Computed values

* TiSi2 in Fddd, I at a vacancy trap on the Si sublattice, I with 5 Ti and 9 Si neighbors: r2SCAN meta-GGA shortest I-Ti interatomic distance 2.61 Å, shortest I-Si interatomic distance 2.80 Å, I–vacancy distance (vacancy on the nearest ideal Si site) 0.05 Å